Q: What does r2SCAN meta-GGA give for In4Al2B2Sb5As3 (Imm2, no. 44)?
A: The density is 5.275 g/cm³, the mean distance to the nearest neighbour is 2.453 Å, the lattice constant a is 8.389 Å, the lattice constant b is 8.464 Å, the lattice constant c is 12.13 Å and the mean distance from As to its nearest neighbour is 2.414 Å.

Task: estimate the HSE06 hybrid DFT result for Cd6SO5 (R3, no. 146).
Answer: density 6.145 g/cm³, mean distance to the nearest neighbour 2.233 Å, lattice constant a 6.462 Å, lattice constant c 17.63 Å, mean distance from O to its 4 nearest neighbours 2.221 Å and mean distance from S to its 4 nearest neighbours 2.501 Å

Q: What does r2SCAN meta-GGA give for Ti4Mn4VFe3Al4 (P-43m) (remark: doubtful)?
A: The density is 5.464 g/cm³, the mean distance to the nearest neighbour is 2.613 Å, the lattice constant a is 6.075 Å, the mean distance from Fe to its 8 nearest neighbours is 2.622 Å and the mean distance from V to its 8 nearest neighbours is 2.656 Å.

Task: estimate the r2SCAN meta-GGA result for Sc2SbAsO8 (P-1).
Answer: density 5.150 g/cm³, mean distance to the nearest neighbour 1.901 Å, lattice constant a 4.660 Å, lattice constant b 5.492 Å, lattice constant c 5.583 Å and mean distance from Sb to its 6 nearest neighbours 1.986 Å